According to PBE0-D3(BJ) on r2SCAN+rVV10 geometries, one Ne atom in a-MgSiO3 (at one cell's bottleneck, in a ring of 2 Mg, 3 Si and 5 O atoms, centred 2.03 Å from the nearest atom of the undisturbed glass, closest contact Ne to O 2.31 Å) (remark: not checked against measurements; a learned potential made the glass; bonds of the glass change) has a barrier to permeation (highest point of the easiest path through the glass, relative to the free gas) of 1.52 eV and a barrier to diffusion (highest point of the easiest path through the glass, relative to the lowest site) of 1.41 eV.